Compound, Symmetry, System, Method, Remark, Result, lab value
Rh₃Pd, "I4/mmm, tetragonal", "(100) slab, 3.8 Å film", TASK, -, work function Φ 4.58 eV, -
Pb₂Sn₂MgCdSe₆, "C2, monoclinic", -, mBEEF, doubtful: it includes the strain energy of another functional's geometry, energy relative to the composition-weighted average of PbSnCdSe₃ and PbSnMgSe₃ in their Imm2 forms -2.111 meV atom⁻¹, -
NiVO₄, "C2/m, monoclinic", -, DFT-r2SCAN, -, unit-cell parameter a 11.51 Å; unit cell dimension b 3.675 Å; c lattice constant 6.484 Å; density 4.400 g/cm3; mean nearest-neighbor separation 1.759 Å; conventional-cell β 107.2 °, -
InN, F-43m, "Sb substituting for In, 1 in 16", PBE0, -, calculated widest DOS gap near the Fermi level EF 0.780 eV; calculated gap between the highest occupied and lowest unoccupied levels 0.780 eV, "undoped InN (zincblende, F-43m): band gap = 0.61 eV (direct)"
Zr₄TiNbN₆, "P3m1, trigonal", "neutral V_Ti defect, 48-atom cell", r2SCAN+rVV10, -, DOS near EF (about ±0.4 eV) 0.321 states/eV per atom, -
Ir₁₀CoNi, "Cm, monoclinic", -, DFT-PBEsol, -, mean bond length at the Co site for 12-fold coordination 2.658 Å; mean bond length at the Ni site for 12-fold coordination 2.662 Å, -
MgZr₆Sn, "P6̄m2, hexagonal", "neutral Snᵢ defect, 24-atom cell", DFT-r2SCAN, -, DOS near EF (about ±0.4 eV) 0.951 states/eV per atom, -
HfTi₂Te₅Se, "Cc, monoclinic", -, HSE06+D3(BJ), -, DOS near EF (about ±0.4 eV) 0.266 states/eV per atom, -
Pb₄SnSeTe₄, "I4mm, tetragonal", -, r2SCAN+SOC, doubtful: it includes the strain energy of another functional's geometry, ΔEf -0.40 eV per atom, -
SrLaAsS, "R3m, rhombohedral", "(112̄0) slab, 4.3 Å film", DFT-r2SCAN, -, surface energy γ 0.83 J/m2, -
Cu₂MoTe₄, "I4̄, tetragonal", "neutral Mo_Cu defect, 35-atom cell, from the pure elements", rVV10, -, ΔEf 1.22 eV, -
NiAs-type SnCu, -, "Sc_Sn defect, 1 in 16", mBEEF, doubtful: it includes the strain energy of another functional's geometry, energy of substitution -0.53 eV, -